* SrCaZnBiAs (space group Cmc2$_{1}$, orthorhombic): BEEF-vdW V/N 29.3 Å³/atom
* La$_{4}$TeSe$_{3}$Cl$_{4}$ (space group Fmm2, orthorhombic): r²SCAN+D3(BJ) V/N 32.5 Å³/atom